According to rev-vdW-DF2, Ir in place of one Ti atom 2.2 Å below the Ti(0001) surface (remark: magnetic, but relaxed without spin) has an Ir height above the topmost atoms of the clean surface of -2.37 Å, an off-site displacement of Ir of 0.22 Å, a shortest d(Ir–Ti) of 2.54 Å, an Ir Bader charge of -2.50 e and a greatest distance moved by a host atom of 0.40 Å.
At the rev-vdW-DF2 level, Ir in place of one Ru atom in the top plane of the stepped Ru(10-15) surface shows an Ir height above the topmost atoms of the clean surface of 0.03 Å, an off-site displacement of Ir of 0.03 Å, a shortest d(Ir–Ru) of 2.55 Å, an Ir Bader charge of -0.39 e and a greatest distance moved by a host atom of 0.02 Å.